Computed values

compound, space group, case, method, remark, result
Co monomer on Cu(111) with a quarter of the first-layer atoms replaced by Ir, -, -, PBEsol, not checked against measurements; the added element's arrangement is assumed, hopping diffusion barrier in the easiest direction 0.692 eV
Si dangling bond (backed by three C) with added OH near the interface of Al2O3 on 4H-SiC(0001), -, "0.9 Å into the 4H-SiC from interface 1, the Si face, (0001), of 4H-SiC against Al2O3", HISS, one site in one model; shallow levels aren't counted; a lower structure may be missing; the passivant also bonds to other atoms; its depth differs with its charge, stable charge across the gap of 4H-SiC 0.00 e
"orthorhombic HfO₂ (Pca21, No. 29) with 12.5% of its cations replaced by Y, one (001) cation plane being filled before the adjacent one is started, and 3.12% of its O sites left vacant to balance the charge", -, "stress-free, Hf28Y4O62 cell, uniform polarization reversal with the polar and spacer layers swapping roles", r²SCAN+rVV10, not checked against measurements; a more distorted form of the stress-free polar phase is lower, "switching barrier 36.6 meV per formula unit; energy of the reversed state relative to the start, with the dopants left in place 20.6 meV per formula unit; spontaneous polarization (half the charge switched along c) 43.1 μC/cm²"
amorphous AlOF, -, "ligand transfer F* + B(CH3)3 → CH3* + BF(CH3)2, which hands CH3 to a top Al atom (originally bonded to 4 F and 2 O), 1.39 nm² cell", rev-vdW-DF2//r²SCAN+rVV10, not checked against measurements; one site of one small amorphous model; the starting site has a lower form, "adsorption energy before reaction (negative if bound) -0.30 eV; reaction energy (from the separated reactants to the separated products) 0.71 eV; reaction energy (from the separated reactants to the adsorbed products, before desorption) 1.00 eV"
zero-bias MIM junction of FE Hf₀.₅Zr₀.₅O₂(111) (Pca2_1) with Ru(0001) on both sides, -, "6 cation planes thick, ordered alloy, hcp Ru strained to fit the film, abrupt single-domain model, polarization counted from cubic fluorite, with Hf in place of all the outermost cations at its top interface", PBEsol on r²SCAN+rVV10 geometries, not checked against measurements, difference between the polarities in the two interfaces' mean electron barrier (polarized up minus down) -0.02 eV; energy difference between the polarities (polarized up minus down) -0.01 J/m²
Pt(CH₃)₂(CO)₂ + H → Pt(CH₃)(CO)₂ + CH₄ reaction with all species adsorbed on Pt(111), -, -, optB88-vdW//rev-vdW-DF2, the same calculation in rev-vdW-DF2 missed its lab check, activation barrier from the separately adsorbed reactants 0.85 eV
"gallium-doped ZrO₂ in the polar Pca2_1 phase, Ga on 6.25% of cation sites with compensating V_O on 1.56% of O sites", -, "(001) film at +2% biaxial strain, one quasi-random Zr30Ga2O63 cell, lowest unconstrained path found for polarization reversal in 32 formula units", r²SCAN+rVV10, -, volume per cation site (at the transition state) 34.73 Å³; calculated band gap (at the transition state) 4.0 eV
transition state of the gas-phase abstraction MoH2(EtCp)2 + CH3 → MoH(EtCp)2 + CH4, -, doublet path, ωB97X-D3(BJ), -, Mo-H distance (breaking bond) 1.70 Å; Mo-H Mayer bond order (breaking bond) 0.75; C-H distance (forming bond) 1.98 Å; C-H Mayer bond order (forming bond) 0.17
SiH₃N(CH₃)₂* → N(CH₃)₂* + SiH₃* step on a mixed Co/Si-terminated CoSi(100) slab carrying 3.4 co-adsorbed CH₂CHCH₂ per nm², -, 1.17 nm² cell, harmonic transition-state theory on optB88-vdW//rev-vdW-DF2, "the same calculation in rev-vdW-DF2 missed its lab check on clean surfaces' barriers; the layer rearranges into a higher form than its reference, and a lower one may exist; only an estimate, as no saddle converged; may be too fast, as any rise to the separated fragments isn't counted", "log10 of the reaction probability per collision from the gas (300 °C, if the layer doesn't block it) -13.0"
amorphous In₂O₃, -, "In atom (with a share of the trapped electrons; neighbours O at 2.12, 2.17 and 2.19 Å; nearest metal In at 3.19 Å; 2.94 Å from the defect) at interstitial H (charge -1; as a hydroxyl; nearest metals In at 2.6 Å, In at 2.7 Å, In at 2.7 Å, In at 2.9 Å and In at 3.5 Å)", LAK on r²SCAN geometries, "such values missed their lab check, which had only other elements; a learned potential made the glass; it may ionize in a larger cell; metals trap two of the electrons, and in HSE06 such forms are almost never as stable as charge +1; includes a lasting rearrangement of the glass", quadrupole coupling C_Q of ¹¹⁵In 251 MHz; field-gradient asymmetry η 0.18
(101) surface of α-cristobalite SiO₂ with a single-silanol density of 4.9 nm⁻², -, "Cl atom (bonded to W; one of 3 alike) of intact adsorbed WCl5, coverage 0.61 per nm²", HSE06 ΔSCF on r²SCAN+rVV10 geometries, "its lab check passed, but had no case like this; less sure, as electrons probably drifted into a level that the hole pulls down", "core-level Cl 2p3/2 binding energy (from the vacuum level of the adsorbate-free surface, calibrated to one measured line) 204.63 eV"
H/Si(111) (initially one H atop each surface Si) with 1.7 × 10¹⁴ cm⁻² of added HF, -, "recoil ejection of F from the surface, kick along the outward normal to the F atom, which has 1 F-Si bond to the surface and lies 0.10 Å below the highest atom, 1.15 nm² cell at 0 K, one trajectory after a recoil of 4.324 eV, the departing fragment being the kicked atoms with any ligands that hung on them, less any that have broken away", r²SCAN molecular dynamics, "may be off, as the trajectory didn't conserve energy well", greatest force pulling the departing fragment back 4.00 eV/Å; rise of the departing fragment at the greatest force 1.24 Å
a single Sn adatom on W(100), -, -, transition-state theory on PBEsol with r²SCAN+rVV10's prefactor, "the same calculation in r2SCAN+rVV10 missed its lab check on barriers; the prefactor is assumed, and may be tenfold off", rate per path of exchange with a surface atom (25 °C) 6.7e-17 s⁻¹; rate per path of exchange with a surface atom (100 °C) 4.2e-11 s⁻¹; rate per path of exchange with a surface atom (250 °C) 0.00017 s⁻¹; rate per path of exchange with a surface atom (400 °C) 0.76 s⁻¹
"pyridine adsorbed on bare diamond(100), with symmetric dimers (2×1)", -, "coverage 0.99 per nm², intact", r²SCAN+rVV10, -, net Bader charge on the adsorbate 0.14 e; vacuum level shift on adsorption -0.53 eV
O₂ on pristine cubic (zinc-blende) ZnS(110), -, "coverage 0.82 per nm², intact", RPBE-D3//r²SCAN+rVV10, the same calculation in r2SCAN+rVV10 missed its lab check, adsorption energy (negative if bound) -0.10 eV
alpha-AlF₃, R3̄c, bismuth at the aluminum position, r²SCAN with HSE06 band edges, -, zero phonon line (electron capture at charge +1) 8.00 eV; relaxation energy (electron capture at charge +1) 1.41 eV; mean phonon energy (electron capture at charge +1) 82 meV; lower bound on the Huang Rhys factor (electron capture at charge +1) 17.2; classical barrier to nonradiative capture (electron capture at charge +1) 7.73 eV; emission width at 300 K (electron capture at charge +1) 0.83 eV
amorphous In-Ga mixed oxide with a molar In-to-Ga ratio of 1:2, -, "O atom (bonded to 3 In and 1 Ga; 2.96 Å from the defect) at interstitial H (charge -1; as a hydroxyl; nearest metals Ga at 2.5 Å, Ga at 2.5 Å, Ga at 2.5 Å, Ga at 2.6 Å and In at 2.8 Å)", HSE06 on r²SCAN geometries, "such values missed their lab check; a learned potential made the glass; metals trap two of the electrons, and in HSE06 such forms are almost never as stable as charge +1; includes a lasting rearrangement of the glass", quadrupole coupling C_Q of ¹⁷O -4.02 MHz
"bare cubic TaN(100), distorted", -, "Cl atom (in ClSn; bonded to Sn, and to Ta of the surface) of reacted SnCl4 (split into Cl2Sn (on Ta) and 2 × Cl (on Ta)), coverage 0.65 per nm²", RPBE ΔSCF on r²SCAN+rVV10 geometries, "its lab check passed, but had no case like this; the thin slab distorts; the surface is metastable, as it has a lower form; the slab is probably too thin, so it may be 0.4 eV off; other products may be lower", "core-level Cl 2p3/2 binding energy (from the Fermi level, calibrated to one measured line) 198.86 eV"
HfZrO₄, Pc, "silicon–silicon complex (Si(Hf)–Si(Hf)), polar orthorhombic phase, Hf and Zr in alternate (001) planes, charge 0, C1 symmetry, local vibrational mode: the 3rd highest of 3 found about its light atoms, mostly of atoms other than the defect's Si and Si", r2SCAN, "its lab check passed, but had no case like this; may lie within the host's longitudinal optical band", "harmonic wavenumber 793 cm-1; harmonic wavenumber (96-site cell, one k-point) 806 cm-1"
one Si atom on a free-standing hexagonal BN monolayer with one N atom and its three nearest neighbours removed and each of the 6 pore-edge atoms saturated by one H, -, -, r²SCAN+rVV10, "not checked against measurements; roughly relaxed, and needn't be a minimum or a saddle", energy relative to the free atom (held at the neck of the widest channel) 0.80 eV
amorphous In-Ga-Zn oxide (In:Ga:Zn = 2:3:1), -, "O atom (neighbours Ga at 1.89 Å (which has 5 O), In at 2.12 Å (5 O), In at 2.34 Å (6 O), In at 2.42 Å (4 O); 2.52 Å from the defect) at an O vacancy (charge 0; the missing O was bonded to 2 In, 1 Ga and 1 Zn; nearest metals In at 1.9 Å, Ga at 2.2 Å, Zn at 2.4 Å, In at 2.8 Å and Ga at 3.5 Å)", LAK ΔSCF on r²SCAN geometries, not checked against measurements; a learned potential made the glass, core-level O 1s binding-energy shift (relative to its element's mean in the defect-free film) 0.14 eV
HfF₄(1̄11), -, "ligand transfer F* + SiCl2(CH3)2 → Cl* + SiFCl(CH3)2, which hands Cl to a top Hf atom (originally bonded to 6 F), 1.78 nm² cell", HSE06-D3(BJ)//r²SCAN+rVV10, not checked against measurements, energy of the most strongly bound state found (relative to the separated reactants) -0.96 eV; reaction energy (from the most strongly bound state found to the separated products) 0.71 eV
amorphous In-Zn mixed oxide with a molar In-to-Zn ratio of 5:1, -, "In atom (with a share of the trapped electrons; neighbours O at 2.13, 2.27, 2.31, 2.34 and 2.49 Å; nearest metal Zn at 2.78 Å; 1.79 Å from the defect) at an O vacancy with one H 2.3 Å away (charge -1; as H on metal; the missing O was bonded to 1 In and 2 Zn; the metals nearest to the vacant site are Zn at 1.5 Å, Zn at 1.6 Å, In at 1.8 Å, In at 3.0 Å and In at 3.7 Å)", HSE06 ΔSCF on r²SCAN geometries, "not checked against measurements; a learned potential made the glass; it may ionize in a larger cell; metals trap two of the electrons, and in HSE06 such forms are almost never as stable as charge +1; without the cell's charged background, about 0.2 eV higher per unit of positive charge", core-level In 3d binding-energy shift (relative to its element's mean in the defect-free film) -0.38 eV
H₃O⁺-promoted hydrolysis of the Si–H bond of SiF₃-H in aqueous acid, -, "3 further explicit waters, etchant at 1 mol/L, associative path", LC-ωPBE-D3(BJ)/SMD//B3LYP-D4, "this method missed its lab check; the change with temperature is unreliable; probably too high, as the hydronium must stay beside the bond", "log10 of the Eyring rate per bond in s⁻¹ (80 °C, 1 mol/L of etchant) -4.5; log10 of the Eyring rate per bond in s⁻¹ (160 °C, 1 mol/L of etchant) -3.1"